Calculated properties

CdZn₃Se₄ [P4̄3m, No. 215], Ag-on-Zn substitution (Ag_Zn) | r2SCAN, against HSE06's band edges | defect acceptor level above the valence band edge 0.68 eV | deepest defect level measured from the nearest band edge 0.68 eV